At the r2SCAN level, Li2Ag(CO3)2 in P-1 shows a maximum spin moment within an atomic sphere of 0.47 Bohr magnetons.
According to r²SCAN+rVV10, patronite VS4 in C2/c has a density-of-states mass of conduction electrons of 7.6 m0, a NC (300 K) of 5.3e+20 cm⁻³, an energy separation to the next conduction band of the same spin of 0.00 eV, an effective hole mass of 2.4 m0, a density of states effective mass of holes of 3.9 m0 and a valence-band effective DOS at room temperature of 2e+20 cm⁻³.
According to r²SCAN+U+rVV10 shifted to the HSE06 gap, WBr3Cl in P-1 has a long-wavelength limit of the optical refractive index n∞ of 2.34, a clamped-ion dielectric permittivity ε(∞) of 5.47, an index of refraction at 589 nm of 2.56, an optical anisotropy Δn in the long-wavelength limit of 0.562, a Δn at 589 nm of 0.766 and a direct absorption onset at α = 1 μm⁻¹ of 1.24 eV.
According to r2SCAN, the Mössbauer hyperfine parameters of 119Sn in YPt6Sn in P4/mmm has a Sn isomer shift relative to CaSnO3 or SnO2 of 1.44 mm/s, a Sn quadrupole splitting of 0.07 mm/s, a main component Vzz of the EFG tensor at Sn of -0.85 ×10²¹ V/m² and a quadrupole asymmetry parameter for tin of 0.00.